DFT results

At the r2SCAN+rVV10 level, an unsupported (001) nanosheet comprising 6 cationic layers of t-ZrO2 (P42/nmc) (indexed on a 3.6 × 3.6 × 5.2 Å cell, with 1 NH3 taken up on each face per 26 Å² cell) (remark: not checked against measurements; the film left that phase as it relaxed, and what it became depends on the search; sensitive to the arrangement of H) shows an avg. cation Bader charge, cation layer no. 1 from higher-vacuum-level surface of 2.62 e, an avg. cation Bader charge, cation layer no. 2 from higher-vacuum-level surface of 2.68 e, an avg. cation Bader charge, cation layer no. 3 from higher-vacuum-level surface of 2.68 e, an avg. cation Bader charge, cation layer no. 4 from higher-vacuum-level surface of 2.68 e, an avg. cation Bader charge, cation layer no. 5 from higher-vacuum-level surface of 2.67 e and an avg. cation Bader charge, cation layer no. 6 from higher-vacuum-level surface of 2.63 e. At the r2SCAN+rVV10 level, a free-standing (100) film of 10 cation layers cut from tetragonal (P42/nmc) HfO2 (indexed on a 3.6 × 3.6 × 5.2 Å cell, bare) (remark: not checked against measurements; it may have no barrier to the lower form; only metastable) shows a mean cation q_Bader (cation layer 1 from the surface, two-face average) of 2.61 e, a mean cation q_Bader (cation layer 2 from the surface, two-face average) of 2.64 e, a mean cation q_Bader (cation layer 3 from the surface, two-face average) of 2.68 e, a mean cation q_Bader (cation layer 4 from the surface, two-face average) of 2.67 e and a mean cation q_Bader (cation layer 5 from the surface, two-face average) of 2.68 e. At the r2SCAN+rVV10 level, a slab model of the monoclinic Hf0.5Zr0.5O2 (001) surface (P21/c, free-standing, 7 cation layers) (Hf and Zr in alternate planes, bare) (remark: not checked against measurements) shows an avg. cation Bader charge, cation layer no. 1 from higher-vacuum-level surface of 2.60 e, an avg. cation Bader charge, cation layer no. 2 from higher-vacuum-level surface of 2.66 e, an avg. cation Bader charge, cation layer no. 3 from higher-vacuum-level surface of 2.66 e, an avg. cation Bader charge, cation layer no. 4 from higher-vacuum-level surface of 2.66 e, an avg. cation Bader charge, cation layer no. 5 from higher-vacuum-level surface of 2.66 e and an avg. cation Bader charge, cation layer no. 6 from higher-vacuum-level surface of 2.66 e.